{"compound": "AgAu2Mg2Sc2Zn", "space_group": "P-4m2", "method": "rev-vdW-DF2", "density of states within about 0.4 eV of the Fermi energy [states/eV per atom]": 0.527}
{"compound": "(100)-oriented Ba3Ga2Pd2 surface", "space_group": "Immm", "system": "8.7 Å film", "method": "DFT-r2SCAN", "avg. NN distance r_NN [angstrom]": 2.843, "slab thickness between the outermost nuclei [angstrom]": 7.209, "smallest interatomic separation [angstrom]": 2.451}
{"compound": "YNiF5", "space_group": "C2/c", "method": "PET-OMat-S (machine-learned potential)", "remark": "not the ground state", "cell volume per atom [Å³ per atom]": 14.6}
{"compound": "Ge5S2SeTe2", "space_group": "P1", "system": "neutral germanium on the selenium site (Ge_Se), 50-atom cell, from the pure elements", "method": "MACE-MPA-0 (machine-learned potential)", "formation energy [eV]": 1.42}
{"compound": "In7P4Sb3", "space_group": "P1", "system": "neutral missing antimony atom (v_Sb) (site 1 of 3), 28-atom cell", "method": "DFT-r2SCAN", "average displacement of first-nearest-neighbor atoms away from the defect site [angstrom]": -0.303, "maximum atomic displacement in the host lattice [angstrom]": 0.854}
{"compound": "(110)-oriented Rb2Te5 surface", "space_group": "C2/m", "system": "13.5 Å film", "method": "DFT-HSE06", "calculated E_g [eV]": 1.46}
{"compound": "GaSF", "space_group": "R3m", "method": "r²SCAN+D3(BJ)", "cell volume per atom [Å³ per atom]": 19.0}
{"compound": "HgSeTeZn", "space_group": "P-4m2", "system": "gold substitutional on zinc (Au_Zn) (next to 4 Se), 1 in 8", "method": "r²SCAN+D3(BJ)-ATM", "substitution energy [eV]": 2.15}